Relaxed structures from a DFT study of Ni at the Σ19 (331)[1-10] symmetric tilt grain boundary in fcc Cu

They can include metastable forms and reference structures, such as a clean host or a free molecule. Learned potentials proposed many of the starting structures, and made any amorphous part.

A bicrystal and its third vector (Cu223Ni), relaxed in r2SCAN:
224
Lattice="10.1135 0 0.0002 5.0567 11.0209 -0.0017 0.0004 -0.0039 23.3729" pbc="T T T"
Cu 11.376 10.601 0.049
Cu 6.32 10.601 0.05
Cu 8.848 10.601 0.05
Cu 13.905 10.601 0.05
Cu 3.791 7.376 0.921
Cu 6.32 7.377 0.92
Cu 8.848 7.376 0.921
Cu 11.376 7.376 0.922
Cu 2.527 1.465 1.105
Cu 5.056 1.464 1.104
Cu 7.584 1.464 1.104
Cu 10.112 1.465 1.105
Cu 3.791 3.491 1.727
Cu 6.32 3.491 1.725
Cu 8.848 3.491 1.727
Cu 11.376 3.49 1.731
Cu 5.055 9.276 1.766
Cu 7.584 9.276 1.766
Cu 10.112 9.276 1.766
Cu 12.641 9.276 1.766
Cu 5.055 5.638 2.305
Cu 7.584 5.638 2.305
Cu 10.112 5.638 2.308
Cu 12.64 5.638 2.308
Cu 1.263 0.135 2.717
Cu 3.791 0.134 2.718
Cu 6.32 0.133 2.717
Cu 8.848 0.134 2.718
Cu 3.79 7.702 3.336
Cu 6.32 7.702 3.335
Cu 8.849 7.702 3.336
Cu 11.376 7.702 3.337
Cu 2.527 2.158 3.48
Cu 5.056 2.158 3.477
Cu 7.583 2.158 3.477
Cu 10.112 2.158 3.48
Cu 3.791 4.246 4.104
Cu 6.32 4.246 4.102
Cu 8.848 4.246 4.104
Cu 11.376 4.246 4.109
Cu 5.056 9.694 4.28
Cu 7.584 9.694 4.28
Cu 10.112 9.695 4.281
Cu 12.641 9.695 4.281
Cu 5.055 6.256 4.908
Cu 7.584 6.256 4.908
Cu 10.113 6.255 4.912
Cu 12.64 6.255 4.912
Cu 1.263 0.689 5.144
Cu 3.791 0.689 5.143
Cu 6.32 0.689 5.142
Cu 8.848 0.689 5.143
Cu 2.527 2.749 5.846
Cu 5.055 2.747 5.843
Cu 7.584 2.747 5.843
Cu 10.113 2.749 5.847
Cu 3.79 8.257 5.845
Cu 6.32 8.257 5.844
Cu 8.85 8.257 5.845
Cu 11.376 8.258 5.845
Cu 3.792 4.806 6.544
Cu 6.32 4.805 6.544
Cu 8.847 4.806 6.544
Cu 11.376 4.809 6.558
Cu 5.055 10.26 6.78
Cu 7.584 10.26 6.78
Cu 10.112 10.261 6.78
Cu 12.64 10.261 6.78
Cu 5.053 6.819 7.406
Cu 7.586 6.819 7.406
Cu 10.119 6.817 7.412
Cu 12.634 6.817 7.412
Cu 1.263 1.25 7.587
Cu 3.79 1.252 7.586
Cu 6.32 1.252 7.585
Cu 8.85 1.252 7.586
Cu 2.521 3.346 8.211
Cu 5.053 3.339 8.209
Cu 7.586 3.339 8.209
Cu 10.118 3.346 8.211
Cu 6.32 8.812 8.351
Cu 8.85 8.812 8.351
Cu 11.376 8.815 8.35
Cu 13.903 8.812 8.352
Cu 3.78 5.362 8.965
Cu 6.32 5.362 8.966
Cu 8.859 5.362 8.965
Ni 11.376 5.359 8.969
Cu 5.056 10.878 9.385
Cu 7.584 10.878 9.385
Cu 10.113 10.877 9.384
Cu 12.641 10.877 9.384
Cu 5.053 7.236 9.918
Cu 7.586 7.236 9.918
Cu 10.119 7.23 9.911
Cu 12.634 7.23 9.911
Cu 1.263 2.008 9.965
Cu 3.79 2.009 9.963
Cu 6.32 2.008 9.962
Cu 8.849 2.009 9.963
Cu 2.523 4.042 10.575
Cu 5.054 4.037 10.58
Cu 7.586 4.037 10.58
Cu 10.116 4.042 10.575
Cu 6.32 9.133 10.765
Cu 8.851 9.131 10.765
Cu 11.377 9.13 10.765
Cu 13.902 9.131 10.765
Cu 3.791 5.919 11.638
Cu 6.32 5.918 11.635
Cu 8.848 5.919 11.638
Cu 11.376 5.915 11.618
Cu 1.264 0.4 11.733
Cu 3.791 0.403 11.733
Cu 6.321 0.401 11.733
Cu 8.85 0.403 11.733
Cu 3.791 3.623 12.598
Cu 6.32 3.626 12.601
Cu 8.849 3.623 12.598
Cu 11.377 3.626 12.597
Cu 5.056 9.538 12.787
Cu 7.585 9.538 12.787
Cu 10.113 9.538 12.788
Cu 12.641 9.538 12.788
Cu 2.527 1.727 13.448
Cu 5.057 1.726 13.449
Cu 7.584 1.726 13.449
Cu 10.114 1.727 13.448
Cu 3.792 7.514 13.414
Cu 6.321 7.514 13.414
Cu 8.849 7.514 13.414
Cu 11.377 7.508 13.407
Cu 2.527 5.364 13.986
Cu 5.055 5.363 13.987
Cu 7.586 5.363 13.986
Cu 10.114 5.364 13.986
Cu 6.32 10.869 14.401
Cu 8.849 10.869 14.4
Cu 11.377 10.868 14.402
Cu 13.906 10.869 14.4
Cu 3.792 3.301 15.016
Cu 6.32 3.301 15.017
Cu 8.849 3.301 15.016
Cu 11.377 3.302 15.015
Cu 5.056 8.845 15.163
Cu 7.585 8.845 15.163
Cu 10.114 8.844 15.162
Cu 12.641 8.844 15.162
Cu 3.792 6.755 15.789
Cu 6.32 6.755 15.788
Cu 8.849 6.755 15.789
Cu 11.377 6.756 15.788
Cu 2.528 1.309 15.962
Cu 5.056 1.308 15.963
Cu 7.585 1.308 15.963
Cu 10.113 1.309 15.963
Cu 2.528 4.745 16.592
Cu 5.056 4.745 16.592
Cu 7.585 4.745 16.592
Cu 10.113 4.745 16.592
Cu 6.32 10.313 16.826
Cu 8.849 10.314 16.826
Cu 11.377 10.314 16.826
Cu 13.905 10.314 16.826
Cu 1.264 2.744 17.527
Cu 3.792 2.744 17.528
Cu 6.32 2.744 17.528
Cu 8.849 2.744 17.528
Cu 5.056 8.254 17.529
Cu 7.584 8.254 17.529
Cu 10.113 8.254 17.528
Cu 12.641 8.254 17.528
Cu 3.792 6.195 18.231
Cu 6.32 6.195 18.23
Cu 8.849 6.195 18.231
Cu 11.377 6.195 18.231
Cu 2.528 0.742 18.462
Cu 5.056 0.742 18.463
Cu 7.585 0.742 18.463
Cu 10.113 0.742 18.463
Cu 2.528 4.18 19.093
Cu 5.056 4.18 19.092
Cu 7.585 4.18 19.092
Cu 10.113 4.18 19.093
Cu 6.32 9.753 19.268
Cu 8.849 9.752 19.268
Cu 11.377 9.753 19.268
Cu 13.906 9.752 19.268
Cu 5.056 7.664 19.895
Cu 7.585 7.664 19.895
Cu 10.113 7.664 19.895
Cu 12.641 7.664 19.895
Cu 1.264 2.187 20.038
Cu 3.791 2.187 20.038
Cu 6.32 2.187 20.037
Cu 8.849 2.187 20.038
Cu 3.792 5.639 20.656
Cu 6.32 5.64 20.655
Cu 8.849 5.639 20.656
Cu 11.377 5.639 20.656
Cu 2.528 0.123 21.068
Cu 5.056 0.123 21.068
Cu 7.585 0.123 21.068
Cu 10.113 0.123 21.068
Cu 2.527 3.761 21.607
Cu 5.056 3.761 21.606
Cu 7.585 3.76 21.606
Cu 10.113 3.761 21.607
Cu 6.32 8.995 21.646
Cu 8.849 8.995 21.646
Cu 11.377 8.995 21.646
Cu 13.905 8.995 21.646
Cu 5.056 6.969 22.269
Cu 7.585 6.969 22.269
Cu 10.113 6.969 22.27
Cu 12.641 6.969 22.27
Cu 1.264 1.861 22.454
Cu 3.792 1.862 22.454
Cu 6.32 1.861 22.453
Cu 8.849 1.862 22.454
Cu 3.792 5.082 23.323
Cu 6.32 5.083 23.322
Cu 8.849 5.082 23.324
Cu 11.377 5.081 23.326

A bicrystal and its third vector (Cu55Ni), relaxed in r2SCAN:
56
Lattice="2.5284 0 0.0001 0 11.0209 -0.0052 0.0008 -0.0111 23.3332" pbc="T T T"
Cu 1.265 10.601 0.051
Cu 1.264 7.378 0.921
Cu 0 1.46 1.109
Cu 1.264 3.487 1.727
Cu 2.528 9.277 1.765
Cu 2.528 5.636 2.304
Cu 1.264 0.132 2.721
Cu 1.264 7.703 3.334
Cu 2.528 2.156 3.481
Cu 1.264 4.246 4.103
Cu 2.528 9.694 4.283
Cu 2.528 6.256 4.905
Cu 1.264 0.687 5.146
Cu 2.528 2.749 5.842
Cu 1.263 8.258 5.846
Cu 1.263 4.809 6.542
Cu 2.528 10.266 6.785
Cu 2.528 6.809 7.404
Cu 1.263 1.262 7.588
Cu 2.528 3.36 8.201
Cu 1.263 8.808 8.342
Ni 1.264 5.36 8.941
Cu 2.528 10.878 9.383
Cu 2.528 7.209 9.882
Cu 1.263 2.028 9.962
Cu 2.528 4.076 10.542
Cu 1.264 9.103 10.752
Cu 1.263 5.928 11.608
Cu 1.265 0.394 11.702
Cu 1.264 3.616 12.552
Cu 0.001 9.543 12.765
Cu 0.001 1.722 13.413
Cu 1.266 7.516 13.386
Cu 0.001 5.362 13.947
Cu 1.265 10.87 14.375
Cu 1.266 3.3 14.974
Cu 0.001 8.844 15.136
Cu 1.266 6.752 15.758
Cu 0.002 1.31 15.932
Cu 0.002 4.74 16.554
Cu 1.266 10.313 16.797
Cu 1.266 2.74 17.492
Cu 0.002 8.249 17.496
Cu 1.266 6.186 18.195
Cu 0.002 0.738 18.432
Cu 0.002 4.171 19.056
Cu 1.266 9.746 19.237
Cu 0.002 7.655 19.858
Cu 1.266 2.18 20.005
Cu 1.266 5.629 20.617
Cu 0.002 0.113 21.038
Cu 0.001 3.753 21.57
Cu 1.266 8.981 21.611
Cu 0.002 6.953 22.232
Cu 1.266 1.856 22.422
Cu 1.266 5.066 23.289
